DFT results

hcp Ag (P63/mmc) | r2SCAN+D3(BJ) | DOS near EF (about ±0.4 eV): 0.262 states/eV per atom
intermetallic V3Cr (Fm-3m, #225), zirconium substituting for vanadium (next to 4 Cr and 4 V), substituted fraction x = 1/24 | DFT-PBEsol | DOS near EF (about ±0.4 eV): 1.354 states/eV per atom
Zr3Ti5N4 (Amm2) | DFT (LDA) | DOS near EF (about ±0.4 eV): 0.547 states/eV per atom
intermetallic TiMoIr3Co3 (Pm, #6), ruthenium substituting for iridium (site 1 of 3), dopant: Ru, 16.7% | DFT-PBE | DOS near EF (about ±0.4 eV): 0.921 states/eV per atom
Ti6CN5 (Cmmm, #65), neutral boron interstitial, 24-atom supercell | DFT-PBE | DOS near EF (about ±0.4 eV): 0.393 states/eV per atom
intermetallic CoCu3 (Pm-3m, #221) | TPSS (remark: doubtful) | DOS near EF (about ±0.4 eV): 0.762 states/eV per atom | spin polarisation in the vicinity of the Fermi level: -62.45 %
NbWSe4 (niobium tungsten selenide) (Pmmn, #59) | PBE+D3(BJ) | DOS near EF (about ±0.4 eV): 0.460 states/eV per atom
SnC (tin carbide) (R3m, #160), neutral missing tin atom (site 4 of 4), 32-atom supercell | DFT-PBEsol | DOS near EF (about ±0.4 eV): 0.220 states/eV per atom
Rb4Au7Sn2 (R-3m) | PBE+D3(BJ) | DOS near EF (about ±0.4 eV): 0.251 states/eV per atom
bct Sn (I4/mmm) | DFT-PBEsol | DOS near EF (about ±0.4 eV): 0.559 states/eV per atom
intermetallic CsBi2 (Fd-3m, #227), antimony substituting for bismuth, dopant: Sb, 25% | r2SCAN+D3(BJ) (remark: doubtful) | DOS near EF (about ±0.4 eV): 0.558 states/eV per atom
rhombohedral Sb (R-3m) | TPSS (remark: doubtful) | DOS near EF (about ±0.4 eV): 0.172 states/eV per atom
Ge2PbC3, indium substituting for germanium (4-fold site) in a sheet, 25% In-doped, at an in-plane biaxial strain of +1.2% | MS2 | DOS near EF (about ±0.4 eV): 0.238 states/eV per atom
NbMoW2Se8 (niobium molybdenum tungsten selenide) (Pmm2, #25) | rSCAN | DOS near EF (about ±0.4 eV): 0.236 states/eV per atom
HfZrTiN3 (hafnium zirconium titanium nitride) (I4mm, #107), oxygen substituting for nitrogen (next to 4 Hf, 1 Ti and 1 Zr), dopant: O, 6.67% | WC | DOS near EF (about ±0.4 eV): 0.373 states/eV per atom
TiPtSe2Te2 (P-3m1, #164) | DFT-r2SCAN | DOS near EF (about ±0.4 eV): 0.470 states/eV per atom | spin polarisation in the vicinity of the Fermi level: 38.96 % | largest atomic spin magnetic moment: 0.317 μB